Calculated properties

Formula, Space group, Case, Method, Remark, Result
N vacancy near the interface of Si3N4 on polar GaN surfaces, -, "1.8 Å into the amorphous Si3N4 from interface 2, the N face, (000-1), of GaN against Si3N4, at a site bonded to 3 Si", TASK, one site in one model; the glass itself may hold the carrier; the same calculation in HSE06 missed its lab check, "Et − Ev (+3/+2), GaN 0.60 eV"
aqueous cleavage of the Ge-O bond of Ge(GeH3)(OH)2-OGeH3 (a cluster model of germanium's native oxide) by acid hydrolysis with H3O⁺, -, "3 further explicit waters, etchant at 1 mol/L, associative path", LC-ωPBE-D3(BJ)/SMD//B3LYP-D4, "this method missed its lab check; probably too high, as the hydronium must stay beside the bond", Gibbs free energy barrier at 25 °C (largest rise from the reactants or any preceding minimum) 46.8 kJ mol⁻¹; log10 of the pseudo-first-order Eyring rate constant per bond in s⁻¹ at 25 °C and 1 mol/L etchant 4.6
adsorbate-free Ru(0001), -, "band of the scissor of CH2 bonded to C and three Ru (one mode per cell) at the reacting site after the step ZnEt2 → ZnEt* + Et*, 1.0 nm² cell", rev-vdW-DF2, such values missed their lab check in r2SCAN+rVV10; the product may have lower forms, harmonic wavenumber 1147 1/cm
amorphous In-Ga-Zn oxide (In:Ga:Zn = 5:1:6), -, "In atom (bonded to 5 O; 3.56 Å from the defect) at an O vacancy holding one H (charge -1; as H on metal; the missing O was bonded to 2 In and 1 Ga; nearest metals Ga at 1.6 Å, In at 1.7 Å, In at 2.4 Å, Zn at 3.3 Å and Zn at 3.7 Å)", HSE06 on r2SCAN geometries, "such values missed their lab check, which had only other elements; a learned potential made the glass; it may ionize in a larger cell; metals trap two of the electrons, and in HSE06 such forms are almost never as stable as charge +1; the sign means little, as η is near 1", ¹¹⁵In quadrupole coupling C_Q (eQV_zz/h) -291 MHz
amorphous indium zinc oxide with an atomic In:Zn ratio of 1:5, -, "O atom (bonded to 4 Zn; 3.79 Å from the defect) at interstitial H (charge -1; as a hydroxyl; nearest metals Zn at 2.4 Å, Zn at 2.5 Å, Zn at 2.7 Å, Zn at 2.8 Å and In at 2.8 Å)", DFT (r2SCAN), "such values missed their lab check; a learned potential made the glass; it may ionize in a larger cell; metals trap two of the electrons, and in HSE06 such forms are almost never as stable as charge +1; includes a lasting rearrangement of the glass", ¹⁷O quadrupolar coupling constant C_Q 1.35 MHz; quadrupolar asymmetry parameter ηQ 0.65
a-In–Ga–Zn–O with cation ratio In:Ga:Zn = 1:4:1, -, "O atom (of a hydroxyl; neighbours Zn at 1.91 Å (which has 4 O), In at 2.18 Å (6 O); H at 0.973 Å; 0.97 Å from the defect) at interstitial H (charge +1; as a hydroxyl; nearest metals Zn at 2.4 Å, Ga at 2.6 Å, In at 2.7 Å, Ga at 2.9 Å and Ga at 3.3 Å)", HSE06 ΔSCF on r2SCAN geometries, "a learned potential made the glass; without the cell's charged background, about 0.2 eV higher per unit of positive charge", O 1s binding energy relative to the average for oxygen in the defect-free film 0.76 eV
bare zinc-blende ZnS(110), -, "etch step SOCl2(g) → Cl (on 1 Zn) + SOCl (on 1 S) (SOCl2 breaking its S-Cl bond), 1.22 nm² cell", r2SCAN+rVV10, the saddle may be that of another motion, "ZPE correction to the activation energy from the adsorbed state -0.02 eV; zero-point vibrational energy correction to the TS energy, with separated reactants as the zero of energy 0.00 eV"
CW, P-6m2, "vacancy-assisted palladium migration, on C's site, paired with a vacancy of C", DFT (r2SCAN), -, palladium Bader net charge in the minimum-energy state -0.61 e; local magnetic moment on Pd in the most stable configuration 0 μ_B; relaxation volume in the lowest-energy state 11.6 Å^3; d_min(Pd-W) in the lowest-energy configuration 2.37 angstrom; d_min(Pd-C) in the lowest-energy configuration 2.46 angstrom
amorphous indium gallium oxide with an atomic In:Ga ratio of 1:2, -, "O atom (bonded to 3 In; 3.36 Å from the defect) at an O vacancy holding one H (charge +1; as H on metal; the missing O was bonded to 1 In and 2 Ga; nearest metals Ga at 1.7 Å, In at 2.0 Å, Ga at 2.6 Å, Ga at 3.3 Å and In at 3.4 Å)", LAK on r2SCAN geometries, such values missed their lab check; a learned potential made the glass, ¹⁷O quadrupolar coupling constant C_Q 4.54 MHz
3H-decorated Si vacancy near the HfO2/Si(001) interface, -, "3.1 Å into the Si from interface 1, the upper (001) face of Si against HfO2", HISS, one site in one model; includes a wider rearrangement of the stack; its rebonding leaves an atom further out short of a bond; not checked against measurements, "defect passivation energy with chemical potentials set by H2 molecules (Fermi energy at Si midgap, negative if exothermic) -1.55 eV"
(-111) facet of monoclinic HfO2 hydroxylated to 2.3 terminal and 2.3 bridging OH sites per nm², -, "band of the O-H stretch of hydrogen-bonded OH bonded to two Hf (2 modes per cell) at the reacting site before the step O-H* + MoF6 → O-MoF5* + HF, 1.3 nm² cell", rev-vdW-DF2, "such values missed their lab check in r2SCAN+rVV10; other bonds also changed, which the equation doesn't show", intensity-weighted centroid of the harmonic frequencies 2947 1/cm
CH3OH* → CH3O* + H* on acac-precovered Rh(111) (1.3 acac/nm²), -, "1.57 nm² cell, acac: acetylacetonate", harmonic transition-state theory on r2SCAN+rVV10//rev-vdW-DF2, the same calculation in rev-vdW-DF2 missed its lab check on clean surfaces' barriers; the slab's lower magnetic state isn't used, "log10(kf/s⁻¹) at 200 °C 4.9; log10(kf/s⁻¹) at 300 °C 6.3; log10(kf/s⁻¹) at 400 °C 7.4; log10 of the reverse rate constant in s⁻¹ at 300 °C, per site at unit coverages 4.6"
a-In–Ga–Zn–O with cation ratio In:Ga:Zn = 3:2:1, -, "H atom (neighbours Zn at 1.69 Å (which has 5 O), Ga at 1.77 Å (4 O); nearest O at 2.34 and 2.58 Å) at an O vacancy holding one H (charge -1; as H on metal; the missing O was bonded to 1 In, 2 Ga and 1 Zn; nearest metals Ga at 1.8 Å, In at 1.9 Å, Ga at 2.3 Å, Zn at 2.3 Å and Ga at 3.5 Å)", DFT (r2SCAN), "such values missed their lab check, which had only other elements; a learned potential made the glass; metals trap two of the electrons, and in HSE06 such forms are almost never as stable as charge +1", C_Q (e²qQ/h) of ²H 0.065 MHz; quadrupolar asymmetry parameter ηQ 0.17
GaP, F-43m, "in shear on (111) along [-1-12], other stresses relaxed", DFT (r2SCAN), -, modulus of rigidity at low strain 48 GPa
bare Ni(111) substrate, -, "ordered monolayer of the alkyne C14H26 (R-C≡CH → RCC* + ½ H2, R = dodecyl)", rev-vdW-DF2, this kind of calculation missed its lab check, "surface density that minimises the energy per adsorbed molecule (3.85, 4.81 and 5.5 compared) 3.85 molecules/nm²"
amorphous indium zinc oxide with an atomic In:Zn ratio of 1:1, -, "O atom (neighbours Zn at 1.89 Å (which has 3 O), Zn at 1.99 Å (4 O), Zn at 2.10 Å (6 O), In at 2.19 Å (6 O); 2.65 Å from the defect) at an O vacancy (charge 0; the missing O was bonded to 1 In and 3 Zn; nearest metals In at 1.9 Å, Zn at 2.0 Å, Zn at 2.3 Å, Zn at 2.4 Å and In at 2.9 Å), 1 eV broadening, energy scale calibrated to ZnO's measured peak", r2SCAN with half a core hole, not checked against measurements; a learned potential made the glass; it may ionize in a larger cell, maximum cross-section σ_max of the 1st of 3 O K-edge absorption peaks 1.18 Mb; σ_abs at O K-edge peak 2 of 3 0.85 Mb; O K-edge XANES peak cross-section (peak 3 of 3) 0.71 Mb
CH3 adsorbed on Ni-terminated δ-Ni2Si(100) (axes b < a < c) precovered with 7.6 CH3 per nm², -, 1.05 nm² cell, rev-vdW-DF2, "this method missed its lab check on clean surfaces; the layer rearranges into a higher form than its reference, and a lower one may exist; the search may have missed a lower arrangement of the layer", energy of adsorption (negative = exothermic) -0.92 eV; weakening of adsorption relative to the clean surface (positive if weaker) 1.26 eV
β-Si3N4(0001) with 6.0 Si–H bonds and 6.0 NH groups per nm², -, "one impact of a neutral 25 eV Ar atom, incident along the normal, aimed at a point 0.1 Å from the highest Si atom, on a line that passes 0.90 Å from H 1.0 Å above the top and 0.10 Å from Si 0.1 Å below the top, slab at 0 K", r2SCAN molecular dynamics, "one trajectory, not a mean", largest depth attained by Ar along the inward normal from the uppermost host atom (negative above it) -0.99 angstrom; projectile–H distance of closest approach 1.87 angstrom; projectile–N distance of closest approach 2.07 angstrom; projectile–Si distance of closest approach 1.54 angstrom; largest kinetic energy acquired by a recoiling Si atom of the target 7.58 eV; largest kinetic energy acquired by a recoiling N atom of the target 4.28 eV
an O vacancy in amorphous In-Mg oxide (In:Mg = 5:1), -, "Fermi level at the conduction band minimum, against ½O2", DD-PBE0, a learned potential made the glass; not checked against measurements, "standard deviation of the formation energy over sites, charge state +2 0.75 eV"
amorphous Ga-Zn oxide (Ga:Zn = 5:1), -, "O atom (bonded to 2 Ga and 1 Zn at 1.82 to 1.91 Å), defect-free, quenched sample 5", DFT (r2SCAN), such values missed their lab check; a learned potential made the glass, ¹⁷O quadrupolar coupling constant C_Q 5.39 MHz; quadrupolar asymmetry parameter ηQ 0.17
gaseous CaMe2, -, name: dimethylcalcium, binary-encounter-Bethe (BEB) theory on G0W0 levels//ωB97X-D3(BJ), not checked against measurements, total EI cross section (8 eV) 0.100 Å²; total EI cross section (10 eV) 0.983 Å²; total EI cross section (12 eV) 1.93 Å²; total EI cross section (15 eV) 4.04 Å²; total EI cross section (20 eV) 6.86 Å²; total EI cross section (30 eV) 10.2 Å²
amorphous indium zinc oxide with an atomic In:Zn ratio of 5:1, -, "O atom (bonded to 4 In at 2.14 to 2.21 Å), defect-free, quenched sample 6", HSE06 on r2SCAN geometries, such values missed their lab check; a learned potential made the glass, ¹⁷O quadrupolar coupling constant C_Q 2.47 MHz
clean RuO2(110), -, "ordered monolayer of the carboxylic acid C9H18O2 (R-COOH → RCOO* + H*, R = octyl, H* on a surface anion)", rev-vdW-DF2, "not checked against measurements; r2SCAN+rVV10's magnetism here may be an artefact; a small difference, which magnifies errors; at one density or more, without spin, though the layer may be magnetic", grafting energy per additional molecule between grafting densities of 2.55 and 3.40 nm⁻² (negative = favourable) -2.0 eV
transition state for gas-phase abstraction from RhH(PF3)4 by atomic hydrogen to give Rh(PF3)4 and H2, -, doublet path, ωB97X-D3(BJ), -, interatomic distance R(Rh-H) of the cleaving bond 1.61 angstrom; Mayer bond order of the breaking Rh–H bond 0.70; interatomic distance of the nascent H-H bond 1.66 angstrom; forming H···H Mayer bond order 0.07
Al(CH3) adsorbed on the Al-terminated Al3Ta(110) surface precovered with 17.2 Al atoms/nm², -, 1.4 nm² cell, RPBE//rev-vdW-DF2, the same calculation in rev-vdW-DF2 missed its lab check on clean surfaces, "ΔEf (vs. Al(s), CH4(g), H2(g)) 0.67 eV; weakening of adsorption relative to the clean surface (positive if weaker) -0.21 eV"
cluster of 4 Nb atoms on the bare MgO(100) surface, -, "lowest form found, unreacted with the surface", DFT (PBEsol), the same calculation in r2SCAN+rVV10 missed its lab check; the program warned about an electronic state, energy released per atom on forming the adsorbed cluster from free gas-phase atoms (positive if exothermic) 5.00 eV
corundum (Al2O3), -, "chlorine–lanthanum defect pair (ClO–LaAl), charge 0, spin 1/2, about C1 symmetry, nucleus: Cl with 3 Al at 2.13 to 2.25 Å and 1 La at 2.61 Å, part of the defect, 2.61 Å from the atom with the most spin", PBEsol on HSE06 geometries, this charge is never the stable one, net spin within the atom's Voronoi cell 0.035 electrons
hydrogen-passivated Si(100)-2×1 surface with a single H on every dimer atom, -, "Ta atom (in a molecule with no bond to the surface; bonded to 5 N) of intact adsorbed Ta(NMe2)5, coverage 0.85 per nm²", r2SCAN on r2SCAN+rVV10 geometries, -, Bader effective charge of tantalum in the ground state 2.56 e; atoms-in-molecules (AIM) charge on Ta with the core vacancy present and its charge counted 2.26 e; core-hole-induced increase in the adsorbate's Bader electron count (overestimates CT) 0.10
(0001) plane of low quartz (α-SiO2) with a silanol number of 9.7 OH/nm² (all geminal), -, "ordered monolayer of the silanetriol C6H3F5O3Si (O-H* + R-Si(OH)3 → O-Si(OH)2R* + H2O, R = pentafluorophenyl), 2.44 molecules per nm², 1 per cell", rev-vdW-DF2, the silanes aren't cross-linked, average number of bonds formed with the substrate 1 per molecule; Si(molecule)–O(surface) bond length 1.63 angstrom
Sb2Te3, -, "Sb PKA, tetradymite structure, bonded to 6 Te, 140-atom cell at 0 K, at r2SCAN+rVV10's lattice, kicked along [-1 0.13 0.87 0.07], 18° from pointing at a bonded neighbour, on a line that passes 0.9 Å from the Te atom 2.8 Å ahead, one trajectory after a recoil of 32.6 eV", r2SCAN molecular dynamics, -, E_kin of the PKA at 864.06 fs 0.06 eV; E_kin of the PKA at 1291.56 fs 0.00 eV
a-In–Ga–Zn–O with cation ratio In:Ga:Zn = 2:3:1, -, "O atom (of a hydroxyl; neighbours Ga at 1.89 Å (which has 4 O), In at 2.14 Å (4 O); H at 0.990 Å; 0.99 Å from the defect) at an O vacancy holding two H (charge +2; as one H on metal and a hydroxyl; the missing O was bonded to 1 In and 2 Ga; nearest metals Ga at 1.8 Å, In at 2.2 Å, Ga at 2.5 Å, Ga at 3.4 Å and Ga at 3.8 Å)", r2SCAN ΔSCF, "a learned potential made the glass; without the cell's charged background, about 0.2 eV higher per unit of positive charge", O 1s binding energy relative to the average for oxygen in the defect-free film 1.47 eV
F-terminated Ge(111) with one F per top-layer Ge atom, -, "etch step Cl2(g) → Cl (on its neighbour Ge) + Cl (on the site's own Ge), with the surface's Ge-Ge (the named bond) parted (the first reaction of Cl2 near the Ge-Ge back bond of (*Ge)2GeF2; once the site has reacted with 1 F2), 1.25 nm² cell", r2SCAN+rVV10, an adsorbed atom starts beneath the surface, "Cl-Cl distance at the transition state, a bond that the reaction breaks 2.26 angstrom; lower bound on the imaginary frequency of the transition state 60 1/cm"